Calculated properties

Crystal & Symmetry & Case & Theory & Remark & Result \\
\hline
gas-phase dissociative ionization e⁻ + NiF(dmamp) → NiF⁺ + dmamp + 2 e⁻ & - & dmamp: 1-dimethylamino-2-methyl-2-propoxo & PBE0-D3(BJ)//ωB97X-D3(BJ) & not checked against measurements & thermochemical threshold Eth(0 K) 13.64 eV \\
dissociation of adsorbed NH3 into adsorbed NH2 and H on Ru(0001) with 1.3 preadsorbed Cp ligands per nm² & - & surface cell area 1.59 nm² & r²SCAN+rVV10//rev-vdW-DF2 & the same calculation in rev-vdW-DF2 missed its lab check on clean surfaces' barriers; the clean surface's cell may differ in width & ΔETS relative to the clean surface (gas-phase reference for both) 0.16 eV \\
Ga3≡N• dangling bond near the Al2O3/GaN(0001) interface & - & 1.0 Å into the GaN from interface 2, the N face, (000-1), of GaN against Al2O3, total charge 0, reaction: N• + H2 → N-H + H & RPBE & one path at one site in one model; the start is hardly a minimum; not checked against measurements & reaction energy -0.48 eV \\
amorphous oxide with a metal composition of In:Ga:Zn = 2:1:1 & - & O atom (bonded to 1 In, 1 Ga and 1 Zn; 3.67 Å from the defect) at an O vacancy holding one H (charge +1; as H on metal; the missing O was bonded to 1 In, 1 Ga and 1 Zn; nearest metals Ga at 1.7 Å, Zn at 2.1 Å, In at 2.1 Å, In at 3.6 Å and In at 3.8 Å) & LAK on r²SCAN geometries & such values missed their lab check; a learned potential made the glass & ¹⁷O quadrupolar coupling constant C_Q 3.73 MHz \\
(111) facet of CaF2 & - & ligand transfer F* + AlCl(CH3)2 → Cl* + AlF(CH3)2, which hands Cl to a top Ca atom (originally bonded to 7 F), 1.52 nm² surface cell & ωB97M-V//r²SCAN+rVV10 & r2SCAN+rVV10 missed its lab check on barriers; a higher saddle may lie on the way; a lower path may exist & energy barrier from the adsorbed state 0.90 eV; transition-state energy vs. reactants at infinite separation -0.84 eV; Ea,rev (from the adsorbed products) 1.36 eV; overall energy barrier, desorption included (largest energy rise from any state to any later state) 1.79 eV \\
transfer of N(CH3)2 from adsorbed Ta(N(CH3)2)(NH) onto the N-terminated ε-TaN(10-11) surface to leave adsorbed Ta(NH) & - & - & harmonic transition-state theory on optB88-vdW//rev-vdW-DF2 & the same calculation in rev-vdW-DF2 missed its lab check on barriers & log10(kf/s⁻¹) at 200 °C 5.2; log10(kf/s⁻¹) at 300 °C 6.6; log10(kf/s⁻¹) at 400 °C 7.6; common logarithm of the rate constant of the back reaction in s⁻¹ per site, at 300 °C and unit coverages 7.3 \\
anatase-type TiO2 with Zr occupying 1 of the Ti sites in 8 formula units & - & (101) film at -2% biaxial strain, space group Cm, the ideal anatase cell's axes & GGA-PBEsol & not checked against measurements; includes local shifts around the defects & mean Ti polar displacement ⟨ua⟩ 0.024 Å; mean polar displacement Δ_Ti along b 0.000 Å; mean Ti polar displacement ⟨uc⟩ 0.001 Å \\
SiO2(101) (α-cristobalite, OSiMe3: 2.4 nm⁻², OH: 2.4 nm⁻²) & - & F atom (bonded to Si of the surface) of reacted XeF2 (split into Xe (with no bond to the surface), F (on Si) and CH3F (with CH3 from the slab, with no bond to the surface)), adsorption density 0.61 nm⁻² & HSE06 ΔSCF on r²SCAN+rVV10 geometries & not checked against measurements; one of several forms of this termination; other products may be lower & chemical shift ΔEb of the fluorine 1s binding energy relative to fluorine bonded to xenon in XeF2 vapour -0.06 eV \\
an adlayer of acac on Al/Ir-terminated IrAl(110) & - & 1.02 nm² cell, acac: acetylacetonate & rev-vdW-DF2 & not checked against measurements & average formation energy per adsorbate at a coverage of 1.0 nm⁻², relative to gas-phase CH4, H2O and H2 3.87 eV; average formation energy per adsorbate at a coverage of 2.0 nm⁻², relative to gas-phase CH4, H2O and H2 3.84 eV; average formation energy per adsorbate at a coverage of 4.9 nm⁻², relative to gas-phase CH4, H2O and H2 4.88 eV \\
H2O impurity (one molecule, intact or as two OH) in amorphous 1:3:6 In-Ga-Zn oxide & - & charge 0, as two hydroxyls, with O bonded to Zn at 1.95 Å, Zn at 1.99 Å, Ga at 2.29 Å, and O bonded to Zn at 1.95 Å, Zn at 2.02 Å & r²SCAN & a learned potential made the glass & highest harmonic LVM wavenumber of the defect in a rigid host 3660 cm-1; avg. Bader charge per atom of that O -1.27 e \\
amorphous oxide with a metal composition of In:Ga:Zn = 2:2:1 & - & O atom (neighbours Zn at 1.93 Å (which has 4 O), Zn at 1.96 Å (4 O), In at 2.05 Å (6 O); 2.9 Å from the defect) at interstitial H (charge -1; as H on metal; nearest metals In at 1.8 Å, Ga at 2.7 Å, In at 2.9 Å, Ga at 3.3 Å and Ga at 3.7 Å) & r²SCAN ΔSCF & not checked against measurements; a learned potential made the glass; usually not the lowest form at this charge; includes a lasting rearrangement of the glass; without the cell's charged background, about 0.2 eV higher per unit of positive charge & O 1s XPS binding energy shift vs. the mean over O atoms in the defect-free film -0.70 eV \\
one Au atom on free-standing monolayer 1T-HfS2 with two S vacancies, one in each face and as close as they can be & - & at the transition state for passing through & r²SCAN+rVV10 & - & atom–sheet distance, measured from the sheet's mid-plane 0.01 Å; q_Bader(Au) -0.75 e; Hirshfeld spin moment of Au 0.01 μB; total magnetisation 1 μB; minimum Au–Hf distance 2.56 Å; sheet deformation energy 0.73 eV \\
initially bare Si(100), with buckled dimers (p(2×2)), then modified (added Br: 6.8 per nm²) & - & recoil ejection of Br from the surface, kick along the outward normal to the Br atom, which has 1 Br-Si bond to the surface and is outermost, 1.18 nm² cell at 0 K & r²SCAN & this method missed its lab check on differences between elements' cohesive energies & energy cost of removing a neutral bromine atom with all atomic positions fixed 3.53 eV \\
amorphous indium-gallium oxide (1:2 In:Ga) & - & Ga atom (bonded to 4 O at 1.80 to 1.87 Å), quenched sample no. 2, free of defects & r²SCAN with semicore states & such values missed their lab check; a learned potential made the glass & ⁷¹Ga quadrupole coupling C_Q (eQV_zz/h) -13.9 MHz \\
an N dangling bond (backed by two Si) near the interface of Si3N4 on the polar faces of Al0.25Ga0.75N & - & 3.3 Å into the amorphous Si3N4 from interface 2, the N face, (000-1), of Al0.25Ga0.75N against Si3N4, total charge +1, reaction: N-H + H on an anion → bare N + H2 & r²SCAN & one path at one site in one model; not checked against measurements & ΔE of the initial state vs. lone neutral DB, free H2 and one hole at E_VBM(Al0.25Ga0.75N) -4.77 eV \\
EtOH adsorbed on AlN(0001), with NH2 on three in four of the top Al atoms and NH3 on the rest & - & non-dissociative adsorption, θ = 1.00 nm⁻² & r²SCAN+rVV10 & the slab has an unscreened polarization field & Bader net charge on the adsorbed molecule or its fragments -0.05 e; adsorption-induced vacuum level shift 0.28 eV \\
unsupported w-ZnO(10-10) film (P6_3mc, 8 cation layers) & - & before adsorption & r²SCAN+rVV10 & not checked against measurements & surface energy γ (mean of both faces) 1.29 J m⁻²; energy relative to bulk wurtzite (P63mc) 169.2 meV per cation; vacuum-level difference ΔE_vac between the two sides (absolute value) 0.00 eV \\
w-GaN:(Zn,O) with Zn substituting 8.33% of cations and O substituting 8.33% of anions & - & σ = 0, Ga44Zn4N44O4 SQS (one configuration), homogeneous P reversal, wurtzite → h-BN-like → inverted wurtzite & r²SCAN+rVV10 & this method missed its lab check; real films switch at far lower fields & theoretical intrinsic coercivity from the steepest slope of the polarization-reversal path, forward 38.8 MV/cm; ideal coercive field from the steepest point of the switching energy profile, backward 38.8 MV/cm \\
cubic rocksalt (B1) Al0.67Sc0.33N with 8.33% lutetium substitution on the cation sublattice & - & zero stress, one Al28Sc16Lu4N48 special quasirandom structure (SQS) & r²SCAN+rVV10 & - & ECN(N) 5.7; average length of bonds to N 2.123 Å \\
an isolated pair of neutral Li and Co atoms & - & lowest electronic state found, relative to the separate atoms & scalar-relativistic PBE0 & not checked against measurements & interaction energy at a separation of 1.3 Å 3.419 eV; interaction energy at a separation of 1.4 Å 2.182 eV; interaction energy at a separation of 1.5 Å 1.247 eV; interaction energy at a separation of 1.6 Å 0.524 eV; interaction energy at a separation of 1.8 Å -0.449 eV; interaction energy at a separation of 2 Å -0.964 eV \\
Co(CO)(NO)⁻ + PH3 dissociation channel of gas-phase Co(CO)(NO)(PH3)⁻ & - & - & ωB97M-V//ωB97X-D3(BJ) & not checked against measurements; spin-contaminated & D(0 K) 0.51 eV \\
a free-standing (100) film of 6 cation layers cut from antipolar orthorhombic (Pbca) ZrO2 & - & indexed on a 10.1 × 5.3 × 5.1 Å cell, with 2 H2O taken up on each face per 27 Å² cell & HSE06 on r²SCAN+rVV10 geometries & not checked against measurements; sensitive to the arrangement of H; the k-mesh can miss a band edge & bulk-referenced electron affinity (average of the two surfaces) 2.64 eV \\
reaction MoO2Cl2* + Zn* → MoO2Cl* + ZnCl* on the Mo(110) surface & - & - & r²SCAN+rVV10//rev-vdW-DF2 & this method puts whole depositions too far uphill & reaction energy at infinite separation of the adsorbed species 0.23 eV \\
Cu(111) (clean surface) & - & reaction SiMe3(NMe2) → C5H14NSi* + H* (by C-H scission; SiMe3(NMe2) = (dimethylamino)trimethylsilane), A = 0.88 nm², P = 10 Pa & transition-state theory on optB88-vdW//r²SCAN+rVV10 & r2SCAN+rVV10 missed its lab check on sticking probabilities & Arrhenius activation energy of the surface reaction starting from the adsorbed state at 250 °C 0.82 eV; log10 of the surface reaction rate constant relative to the adsorbed state, k in s⁻¹, T = 250 °C 5.4; log10(k_rev/s⁻¹) at 250 °C 9.6; log10 of the fraction of impinging molecules that react at 250 °C -5.6 \\
hydroxylated (-111) surface of monoclinic HfO2 with 2.3 terminal OH/nm² and 2.3 bridging OH/nm² & - & band of the antisymmetric Hf-O stretch of O bonded to three Hf (mixed with the skeletal bend at Hf bonded to Cl and six O; one mode per cell) at the reacting site before the step O-HfCl3* + H2O → O-HfCl2(OH)* + HCl (earlier: HfCl4 binds at O-H and loses Cl as HCl), cell area 1.3 nm² & rev-vdW-DF2 & - & mean bond length ⟨r⟩ of the stretching bonds 2.030 Å \\
Al(Me-amd)Cl2(ads) → AlCl2(ads) + Me-amd(ads) on Al3Sc(111) (Al/Sc-terminated) & - & Me-amd: N,N'-dimethylacetamidinate & harmonic transition-state theory on rev-vdW-DF2 & this method missed its lab check on barriers; a pose with a barely broken bond is lower & log10(kf/s⁻¹) at 200 °C 8.6; log10(kf/s⁻¹) at 300 °C 9.2; log10(kf/s⁻¹) at 400 °C 9.7 \\
amorphous SiC:H with a hydrogen content of 42 at.% (simulation cell Si40C44H60) & - & reaction Si-H + H2O → Si-OH + H2 of one molecule with one Si-H bond, one 1.49 Å bond chosen for a low-energy saddle point, first shell of the attacked Si: H at 1.49 Å and C at 1.86, 1.90 and 1.92 Å, first shell of the leaving H: 1 Si & PBE0-D3(BJ) on r²SCAN+rVV10 geometries & the glass is a bond-switching model & calculated band gap at Γ of the host cell before the molecule is added 4.32 eV; calculated Γ-point electronic gap of the cell in the initial state (molecule in place, not yet reacted) 4.33 eV; calculated Eg(Γ) at the transition state 4.38 eV; calculated Γ-point band gap of the product supercell 4.35 eV \\
low-density a-InGaZnO4 (ρ = 5.24 g/cm³) & - & O atom (bonded to 1 In, 1 Ga and 2 Zn at 1.89 to 2.21 Å), quenched sample no. 7, free of defects & r²SCAN with semicore states & such values missed their lab check; a learned potential made the glass & ¹⁷O quadrupolar coupling constant C_Q 1.69 MHz \\
cleavage of fluorine from surface-bound AlF2, with AlF and F both staying adsorbed, on Al3Ti(110) terminated by aluminum & - & - & RPBE//rev-vdW-DF2 & this method puts whole depositions too far uphill & reaction energy at infinite separation of the adsorbed species 0.52 eV \\
NiLaC2 & Amm2, No. 38 & structure optimized with r2SCAN, axes chosen so that c > b > a & HSE06 + Boltzmann transport with a constant mean free path & not checked against measurements & transverse ordinary magnetoresistance Δρ/ρ0 (three-axis mean, B × mean free path = 100 T·nm) 0.49 %; transverse ordinary magnetoresistance Δρ/ρ0 (three-axis mean, B × mean free path = 1000 T·nm) 27 %; longitudinal orbital magnetoresistance Δρ/ρ at Bℓ = 100 T nm, averaged over three axes 0.27 %; longitudinal orbital magnetoresistance Δρ/ρ at Bℓ = 1000 T nm, averaged over three axes 16 % \\
MeCp-precovered Ir(111) (1.9 ligands/nm²) with adsorbed COOH & - & surface cell area 1.61 nm² & r²SCAN+rVV10//rev-vdW-DF2 & the same calculation in rev-vdW-DF2 missed its lab check on clean surfaces; the clean surface's cell may differ in width & change in adsorption energy relative to the clean surface (positive = weaker binding) -0.05 eV \\
the gas-phase dissociative ionization e⁻ + Nb(NtBu)Cl → NbCl + NtBu⁺ (rearranged) + 2 e⁻ & - & - & ωB97M-V//ωB97X-D3(BJ) & not checked against measurements & thermochemical threshold Eth(0 K) 11.31 eV \\